Calculated properties

NF3(ads) on bare β-phase Si3N4(0001), adsorbed without dissociation, 0.67/nm² | RPBE-D3//r2SCAN+rVV10 (remark: not checked against measurements; the surface is metastable, as it has a lower form; at best metastable, as a reacted form is lower in r2SCAN+rVV10) | E_ads (negative for stable adsorption): -0.27 eV
adsorbed AlI3 on NiAl(110) (mixed Al/Ni termination, CO precoverage 8.5 nm⁻²), surface cell area 0.94 nm² | r2SCAN+rVV10//rev-vdW-DF2 (remark: the same calculation in rev-vdW-DF2 missed its lab check on clean surfaces) | adsorption energy (negative values indicate binding): -0.62 eV
atomic iodine on the silicon-terminated (112) face of tetragonal WSi2 precovered with chlorine at 4.8 atoms/nm², surface cell area 1.24 nm² | RPBE//rev-vdW-DF2 (remark: the same calculation in rev-vdW-DF2 missed its lab check on clean surfaces; the surface itself rearranges; the layer rearranges into a higher form than its reference, and a lower one may exist) | adsorption energy (negative values indicate binding): -1.14 eV | adsorption energy difference from the bare surface (positive if weaker): 1.22 eV
ZnEt2 adsorbed on GaN(0001), with H on three in four of the top Ga atoms, adsorbed without dissociation, 0.95/nm² | r2SCAN+rVV10 (remark: not checked against measurements; partly dissociated, with a bond stretched by over 18%; the slab has an unscreened polarization field; at best metastable, as a reacted form is lower in r2SCAN+rVV10; a bond of the surface opens) | E_ads (negative for stable adsorption): -1.63 eV
CoCp(CO)2 adsorbed on Ir(111), with a quarter layer of O in fcc hollows (2×2), adsorbed without dissociation, 0.98/nm² | vdW-DF2 (remark: not checked against measurements; at best metastable, as a reacted form is lower in r2SCAN+rVV10; a bond of the surface opens) | E_ads (negative for stable adsorption): -0.87 eV
N2 adsorbed at the a-HfO2 surface with an F density of 6.7 per nm², adsorbed without dissociation, 0.84/nm² | rev-vdW-DF2//r2SCAN+rVV10 (remark: not checked against measurements; one small patch, and a learned potential made the glass; the surface is metastable, as it has a lower form) | E_ads (negative for stable adsorption): -0.33 eV
O2/Ru(10-15) precovered with dmbd at a density of 1.2 nm⁻², 1.69 nm² cell, dmbd: 2,3-dimethylbutadiene | r2SCAN+rVV10//rev-vdW-DF2 (remark: the same calculation in rev-vdW-DF2 missed its lab check on clean surfaces; an adsorbed state may be short-lived; it may split as it lands) | adsorption energy (negative values indicate binding): -2.86 eV
MoCl4 on CH3-precovered Mo(321) (7.2 CH3/nm²), surface cell area 1.11 nm² | rev-vdW-DF2 (remark: this method missed its lab check on clean surfaces; the layer rearranges into a higher form than its reference, and a lower one may exist; an adsorbed state may be short-lived; the search may have missed a lower arrangement of the layer) | adsorption energy (negative values indicate binding): -3.15 eV
Ti(C6H6)2 adsorbed on Si-terminated C54-TiSi2(111) precovered with 13.2 H per nm², 1.82 nm² cell | rev-vdW-DF2 (remark: this method missed its lab check on clean surfaces; the surface itself rearranges; the layer rearranges into a lower form than its reference; the layer has a lower arrangement that the search missed; the search may have missed a lower arrangement of the layer; may include a further rebuilding of the surface) | adsorption energy (negative values indicate binding): -0.77 eV
N2 adsorbed on Si(111), with one CH3 on each top Si atom, coverage 0.87 per nm², intact | rev-vdW-DF2//r2SCAN+rVV10 (remark: not checked against measurements) | E_ads (negative for stable adsorption): -0.07 eV
TiF4 adsorbed on Al-terminated γ-TiAl(110) precovered with 17.5 Al per nm², surface cell area 1.37 nm² | RPBE//rev-vdW-DF2 (remark: the same calculation in rev-vdW-DF2 missed its lab check on clean surfaces) | adsorption energy (negative values indicate binding): -0.49 eV | adsorption energy difference from the bare surface (positive if weaker): 1.00 eV
SiMe4 adsorbed on 4H-SiC(0001), with one H on each top Si atom, adsorbed without dissociation, 1.02/nm² | ωB97M-V//r2SCAN+rVV10 (remark: not checked against measurements) | E_ads (negative for stable adsorption): -0.34 eV
Co(CO)4* on Co/Si-terminated CoSi(100) with Si* preadsorbed at 13.7 nm⁻², surface cell area 1.17 nm² | RPBE//rev-vdW-DF2 (remark: the same calculation in rev-vdW-DF2 missed its lab check on clean surfaces; the surface itself rearranges) | adsorption energy (negative values indicate binding): -0.79 eV
CH3NCH2 on Al-terminated Al3Ti(110) with 11.4 C atoms per nm² preadsorbed, surface cell area 1.4 nm² | RPBE//rev-vdW-DF2 (remark: the same calculation in rev-vdW-DF2 missed its lab check on clean surfaces; the surface itself rearranges; may include a further rebuilding of the surface) | adsorption energy (negative values indicate binding): -1.53 eV | adsorption energy difference from the bare surface (positive if weaker): -1.14 eV
Al(CH3CH(CH2)CH3)3 adsorbed on Al/Sc-terminated Al3Sc(111) precovered with 2.0 (MeCp) per nm², surface cell area 2.03 nm² | rev-vdW-DF2 (remark: this method missed its lab check on clean surfaces) | adsorption energy (negative values indicate binding): -1.34 eV
TaCl5 adsorbed on Al-terminated Al3Ta(110) precovered with 17.2 Al per nm², 1.4 nm² cell | optB88-vdW//rev-vdW-DF2 (remark: the same calculation in rev-vdW-DF2 missed its lab check on clean surfaces; an adsorbed state may be short-lived) | adsorption energy (negative values indicate binding): -1.08 eV | adsorption energy difference from the bare surface (positive if weaker): 1.25 eV